Simulation summary

crystal & symmetry & theory & remark & result \\
\hline
Cl$_2$Li$_4$O & I4/mmm, #139 & HSE06 hybrid DFT & - & density 2.061 g/cm³; mean distance to the nearest neighbour 2.075 Å; mean distance from Cl to its 9 nearest neighbours 2.691 Å \\
Ge$_6$SSe$_6$Sn$_2$Te & Imm2, #44 & HSE06 hybrid DFT & - & density 5.588 g/cm³; mean distance to the nearest neighbour 2.626 Å; lattice constant a 8.134 Å; lattice constant b 8.161 Å; lattice constant c 11.70 Å; mean distance from Te to its 6 nearest neighbours 2.974 Å \\
N$_4$Ti$_3$V & Pm$\bar{3}$m, #221 & r2SCAN meta-GGA & - & density 5.517 g/cm³; mean distance to the nearest neighbour 2.112 Å; lattice constant a 4.225 Å; mean distance from Ti to its 6 nearest neighbours 2.112 Å; mean distance from V to its 6 nearest neighbours 2.112 Å \\
GaIn$_3$Mg$_2$O$_{12}$Zn$_4$ & Pm, #6 & DFT (PBEsol) & - & density 5.587 g/cm³; mean distance to the nearest neighbour 1.986 Å; lattice constant a 5.831 Å; lattice constant b 3.373 Å; lattice constant c 13.98 Å; β of the conventional cell 97.78 ° \\
Ag$_2$GaInS$_6$Zn$_2$ & P1, #1 & r2SCAN meta-GGA & - & density 4.596 g/cm³; mean distance to the nearest neighbour 2.343 Å; lattice constant a 6.844 Å; lattice constant b 6.844 Å; lattice constant c 6.892 Å; mean distance from Ga to its 4 nearest neighbours 2.301 Å \\
BrCs$_4$F$_3$ & Pmmm, #47 & HSE06 hybrid DFT & - & density 4.077 g/cm³; mean distance to the nearest neighbour 3.082 Å; lattice constant a 4.425 Å; lattice constant b 6.686 Å; lattice constant c 9.203 Å; mean distance from F to its 6 nearest neighbours 3.187 Å \\
CsLi$_4$O$_8$Rb$_3$Si$_2$ & P1, #1 & r2SCAN meta-GGA & - & density 3.812 g/cm³; mean distance to the nearest neighbour 1.978 Å; lattice constant a 5.495 Å; lattice constant b 5.686 Å; lattice constant c 8.742 Å; mean distance from Rb to its 5 nearest neighbours 2.947 Å \\
Ba$_3$O$_8$Sr$_3$Zr & C2/m, #12 & r2SCAN meta-GGA & - & density 5.148 g/cm³; mean distance to the nearest neighbour 2.393 Å; lattice constant a 10.47 Å; lattice constant b 10.48 Å; lattice constant c 7.328 Å; β of the conventional cell 134.2 ° \\
AgO$_3$Te & C2/m, #12 & r2SCAN+D3(BJ) & - & density 6.282 g/cm³; mean distance to the nearest neighbour 1.935 Å; lattice constant a 8.227 Å; lattice constant b 7.373 Å; lattice constant c 6.149 Å; β of the conventional cell 126.5 ° \\
LuScMn4C4 & F222 & r2SCAN meta-GGA & - & density 7.499 g/cm³; mean distance to the nearest neighbour 1.988 Å; lattice constant a 6.202 Å; lattice constant b 8.092 Å; lattice constant c 8.607 Å; mean distance from Sc to its 10 nearest neighbours 2.651 Å \\
Cd$_8$SeTe$_7$ & Pmm2, #25 & r2SCAN meta-GGA & - & density 5.644 g/cm³; mean distance to the nearest neighbour 2.794 Å; lattice constant a 4.604 Å; lattice constant b 9.211 Å; lattice constant c 12.98 Å; mean distance from Cd to its 4 nearest neighbours 2.818 Å \\
AlCuNi$_2$Te$_4$ & I$\bar{4}$, #82 & r2SCAN meta-GGA & - & density 5.965 g/cm³; mean distance to the nearest neighbour 2.500 Å; lattice constant a 5.842 Å; lattice constant c 11.72 Å; mean distance from Cu to its 4 nearest neighbours 2.555 Å; mean distance from Ni to its 4 nearest neighbours 2.468 Å \\
Pb6SeS3Te2 & C2 & HSE06 hybrid DFT & - & density 7.796 g/cm³; mean distance to the nearest neighbour 3.005 Å; lattice constant a 7.604 Å; lattice constant b 13.12 Å; lattice constant c 7.607 Å; β of the conventional cell 110.1 ° \\
Cu3AgCd2Si2Te8 & C2 & HSE06 hybrid DFT & - & density 5.713 g/cm³; mean distance to the nearest neighbour 2.601 Å; lattice constant a 8.780 Å; lattice constant b 12.06 Å; lattice constant c 8.788 Å; β of the conventional cell 90.02 ° \\
Ce$_4$Cl$_4$Se$_3$Te & I4mm, #107 & DFT (PBEsol) & - & density 6.138 g/cm³; mean distance to the nearest neighbour 2.932 Å; lattice constant a 6.081 Å; lattice constant c 15.61 Å; mean distance from Te to its 13 nearest neighbours 3.451 Å; mean distance from Se to its 13 nearest neighbours 3.438 Å \\
CdPb$_3$S$_4$ & Pm$\bar{3}$m, #221 & r2SCAN+rVV10 & - & density 7.216 g/cm³; mean distance to the nearest neighbour 2.916 Å; lattice constant a 5.833 Å; mean distance from Pb to its 6 nearest neighbours 2.916 Å; mean distance from Cd to its 6 nearest neighbours 2.916 Å \\
Si$_3$SnTi$_6$Zr & R3m, #160 & r2SCAN meta-GGA & - & density 5.235 g/cm³; mean distance to the nearest neighbour 2.670 Å; lattice constant a 5.491 Å; lattice constant c 21.19 Å; mean distance from Sn to its 10 nearest neighbours 2.953 Å; mean distance from Si to its 10 nearest neighbours 2.791 Å \\
BiGa$_4$Sb$_3$ & P$\bar{4}$3m, #215 & r2SCAN meta-GGA & - & density 5.982 g/cm³; mean distance to the nearest neighbour 2.673 Å; lattice constant a 6.187 Å; mean distance from Sb to its 4 nearest neighbours 2.666 Å; mean distance from Bi to its 4 nearest neighbours 2.717 Å \\
CoFeNi$_2$Ru$_3$ & Amm2, #38 & r2SCAN meta-GGA & doubtful & density 10.43 g/cm³; mean distance to the nearest neighbour 2.538 Å; lattice constant a 3.659 Å; lattice constant b 3.679 Å; lattice constant c 25.33 Å; mean distance from Fe to its 8 nearest neighbours 2.586 Å \\
As$_3$Be$_2$PSi$_2$ & C2, #5 & HSE06 hybrid DFT & - & density 3.752 g/cm³; mean distance to the nearest neighbour 2.227 Å; lattice constant a 11.75 Å; lattice constant b 5.273 Å; lattice constant c 5.267 Å; β of the conventional cell 116.5 ° \\
AgCuGa$_4$VZr & Pmm2, #25 & r2SCAN meta-GGA & - & density 7.741 g/cm³; mean distance to the nearest neighbour 2.691 Å; mean distance from Cu to its 12 nearest neighbours 2.759 Å; mean distance from Ag to its 12 nearest neighbours 2.759 Å \\
S$_3$Se$_4$TeTi$_2$Zr$_2$ & Pm, #6 & r2SCAN+D3(BJ) & - & density 4.811 g/cm³; mean distance to the nearest neighbour 2.533 Å; lattice constant a 6.318 Å; lattice constant b 3.642 Å; lattice constant c 12.27 Å; β of the conventional cell 90.02 ° \\
AgBa$_2$CuO$_4$ & P4/mmm, #123 & DFT (PBEsol) & - & density 6.826 g/cm³; mean distance to the nearest neighbour 2.168 Å; lattice constant a 5.794 Å; lattice constant c 3.696 Å; mean distance from Ba to its 8 nearest neighbours 2.761 Å \\
O$_7$SSn$_4$ & R3, #146 & r2SCAN meta-GGA & - & density 7.074 g/cm³; mean distance to the nearest neighbour 2.119 Å; lattice constant a 7.589 Å; lattice constant c 8.739 Å; mean distance from O to its 3 nearest neighbours 2.129 Å; mean distance from S to its 3 nearest neighbours 2.392 Å \\